At the r2SCAN+rVV10 level, Sb4Se3S3 [Pmc21] shows a first-neighbor distance r(Sb–S) of 2.53 Å and a first-neighbor distance r(Sb–Se) of 2.60 Å. At the r2SCAN+U level, trigonal Ca<sub>3</sub>Fe<sub>3</sub>O<sub>14</sub>SbSi<sub>2</sub> [P321, no. 150] shows a first-neighbor distance r(Si–O) of 1.60 Å, a first-neighbor distance r(Fe–O) of 1.88 Å, a first-neighbor distance r(Sb–O) of 1.98 Å and a first-neighbor distance r(Ca–O) of 2.37 Å.